Computed values

HISS predicts that O at a regular Si–Si bond near the interface of SiO2 on relaxed (unstrained) Si0.25Ge0.75(001) (0.7 Å into the Si0.25Ge0.75 from interface 2) (remark: one site in one model; one charge is only metastable; its rebonding leaves an atom further out short of a bond; the same calculation in HSE06 missed its lab check) has a transition level above valence band of Si0.25Ge0.75 (0/-1) of 2.97 eV, a transition level above valence band of Si0.25Ge0.75 (0/-2) of 2.10 eV and a transition level above valence band of Si0.25Ge0.75 (-1/-2) of 1.22 eV.